MgLa2Zn4In3 (space group C222)
functional: LDA
N(E) within ~0.4 eV of E$_F$: 0.384 states/eV per atom

Ba$_6$NO$_3$F$_2$ (space group C2/m), (010) surface plane, 11.7 Å film
functional: r²SCAN+D3(BJ)-ATM
N(E) within ~0.2 eV of E$_F$: 0.313 states/eV per atom

IrCuLaGe$_2$ (space group I$\bar{4}$m2), Pd$_\text{Ir}$ defect, 1 in 5
functional: HSE03
N(E) within ~0.4 eV of E$_F$: 0.481 states/eV per atom

AgPd$_2$Y$_4$ (space group R$\bar{3}$m), (10$\bar{1}$1) surface plane, 12.6 Å film
functional: PBEsol
N(E) within ~0.2 eV of E$_F$: 0.823 states/eV per atom

PdAu2In (space group I-4m2), (100) surface, 4.1 Å film
functional: PBEsol
WF: 4.80 eV

Ni$_5$Ta (space group F$\bar{4}$3m), Cu$_\text{Ni}$ defect (16-fold site), 1 in 20
functional: vdW-DF3-opt2
N(E) within ~0.4 eV of E$_F$: 0.794 states/eV per atom

Ni$_2$MgCa$_2$ (space group P4/mbm)
functional: LDA
N(E) within ~0.4 eV of E$_F$: 0.659 states/eV per atom

CoHfSi (space group Pnma), Cd$_\text{Hf}$ defect, 1 in 8
functional: SevenNet-l3i5 (machine-learned potential)
substitution energy E$_{sub}$: 2.41 eV